## Zn4Hg4TeSSe6 in Pm, no. 6
GGA-PBEsol results
volume: 25.7 Å³ per atom

## ZrGe$_{2}$O$_{6}$, (10-11) surface slab, slab thickness of about 12 Å, indexed in the ordered cell, O atoms nearest the surface replaced with S
HSEsol+SOC results
calculated smallest direct gap: 3.832 eV

## AlBr$_{4}$ in P-1
r2SCAN+D3(BJ) results
lattice constant a: 6.748 Å
lattice constant b: 7.132 Å
lattice constant c: 7.388 Å

## Y$_{3}$PtAl$_{3}$Ge$_{2}$ in P-62m, (10-10) face, slab thickness = 12.0 Å
DFT-LDA results
remark: doubtful: it includes the strain energy of another functional's geometry
surface energy: 1.36 J/m²

## Hf$_{2}$Ge in P-62m, neutral hafnium monovacancy (11-fold site), 27-atom supercell
r2SCAN meta-GGA results
mean outward shift of the defect site's first shell of neighbours: -0.023 Å
largest shift of a host atom: 0.149 Å

## CaMg$_{5}$La$_{2}$ in C2/m, neutral antisite lanthanum on the calcium sublattice, 32-atom supercell
r2SCAN meta-GGA results
density of states within about 0.4 eV of the Fermi level: 0.787 states/eV per atom

## BSi2P in I-42d, As substituting for P, 1 in 16
DFT-LDA results
remark: doubtful: it includes the strain energy of another functional's geometry
substitution energy: 0.60 eV

## Pd$_{3}$CuZn in Cmcm
HSE12s results
calculated band gap: 0.00 eV

## Pt$_{8}$Al, (100) surface slab, ~8 Å thick ({110} of the parent cubic lattice), outermost Pt replaced by Ni
PBEsol+DMFT results
largest lasting moment of a d shell in the paramagnet: 0.811 μB
largest instantaneous moment of a d shell: 1.059 μB
mass enhancement of the quasiparticles: 2.662

## PtNiCu$_{2}$Al$_{6}$ in P3m1, neutral copper monovacancy (next to 8 Al and 3 Pt), 30-atom cell, μ$_{i}$ = μ$_{i}$(pure element)
HSE06 hybrid DFT results
remark: doubtful: it includes the strain energy of another functional's geometry
defect formation energy: 0.75 eV

## SrMg5Se6 in C2/m
G0W0+BSE results
refractive index at 589 nm with excitons: 2.570

## TiTa$_{4}$W$_{5}$ in P4/mmm, (110) face, slab thickness = 6.8 Å
r2SCAN+SOC results
remark: doubtful: it includes the strain energy of another functional's geometry
surface energy: 3.03 J/m²

## MgWO$_{4}$ in C2/c, two-dimensional crystal, 1L
rev-vdW-DF2 results
cleavage energy: 0.31 J/m²

## Hf$_{3}$NbC$_{2}$Si$_{2}$ in P3m1, neutral antisite niobium on the hafnium sublattice (site 1 of 3), 32-atom supercell
r2SCAN meta-GGA results
density of states within about 0.4 eV of the Fermi level: 0.375 states/eV per atom

## V2Se3 in P21/m, (010) surface, 6.5 Å film
GGA-PBEsol results
work function: 4.99 eV

## Pd3NiCu2 in P4/mmm, (110) surface, 4.1 Å film
GGA-PBEsol results
density of states within about 0.2 eV of the Fermi level: 1.215 states/eV per atom
spin polarisation near the Fermi level: -53.45 %
largest spin moment on one atom: 0.945 μB

## Re2SSeTe2 in P-1, 2D sheet, 3-layer-thick film
HSE06+D3(BJ) results
mean electron mass: 1.53 electron masses

## Ca2Zn4GeSi3 in P-4m2, neutral Zn vacancy (site 1 of 3), 30-atom cell
r2SCAN meta-GGA results
density of states within about 0.4 eV of the Fermi level: 0.232 states/eV per atom

## Fe in Fm-3m, iridium on a lattice site, site fraction 1/27
TM results
remark: doubtful: the cells may be in different spin or electronic states, so their differences needn't come from the stated change
net spin moment of the cell: 26.07 μB

## Cu$_{2}$Ni$_{3}$Ge$_{2}$ in R-3m, (0001) face, slab thickness = 12.3 Å
optPBE-vdW results
density of states within about 0.2 eV of the Fermi level: 0.433 states/eV per atom

## SrNiH$_{6}$ in R-3m
PBEsol+DMFT results
largest lasting moment of a d shell in the paramagnet: 0.019 μB
largest instantaneous moment of a d shell: 0.924 μB

## LaIrCoP2 in I-4m2
HSE06 hybrid DFT results
elastic constant C33: 167.4 GPa
elastic constant C44: 18.85 GPa
Poisson's ratio (Hill average): 0.351

## KNa$_{2}$Au$_{3}$P$_{2}$ in R-3m
optB88-vdW results
calculated widest gap near the Fermi level: 0.382 eV
calculated gap between filled and empty levels: 0.382 eV

## Mo2FeCsO8 in P-3, no. 147, neutral iron-on-molybdenum antisite, periodic cell with 36 atoms
r2SCAN+rVV10 results
remark: not the ground state
net spin moment of the cell: 17 μB
largest spin moment on one atom: 4.018 μB

## YCuSi in P-6m2, neutral antisite copper on the yttrium sublattice, 36-atom supercell
r2SCAN meta-GGA results
mean outward shift of the defect site's first shell of neighbours: -0.042 Å
largest shift of a host atom: 0.100 Å

## Tl$_{5}$BiTe$_{4}$, (110) surface slab, slab thickness of about 9 Å, indexed in the ordered cell, Tl atoms nearest the surface replaced with Rb
HSE12s results
calculated band gap: 1.31 eV

## SrMgAgAl$_{2}$ in Imm2, neutral strontium monovacancy, 25-atom cell, μ$_{i}$ = μ$_{i}$(pure element)
rev-vdW-DF2 results
remark: doubtful: it includes the strain energy of another functional's geometry
defect formation energy: 3.16 eV

## HgZn$_{5}$Se$_{3}$Te$_{3}$ in Cm, neutral antisite selenium on the tellurium sublattice (site 2 of 3), 36-atom supercell
LAK results
calculated widest gap near the Fermi level: 1.158 eV
calculated gap between filled and empty levels: 1.158 eV

## BaSnBi2 in Cmcm
GGA-PBEsol results
energy of formation: -0.48 eV per atom

## CdZn$_{6}$O$_{7}$ in Imm2, neutral oxygen monovacancy (site 3 of 4), 28-atom supercell
HSE06 hybrid DFT results
mean outward shift of the defect site's first shell of neighbours: -0.149 Å
largest shift of a host atom: 0.405 Å

## SrCu3 in R-3m, (11-20) surface, 8.3 Å film
TASK results
density of states within about 0.2 eV of the Fermi level: 0.293 states/eV per atom

## Ti$_{4}$CuGa$_{5}$ in P4/m, (101) face, slab thickness = 13.1 Å
HSE06 hybrid DFT results
work function: 3.77 eV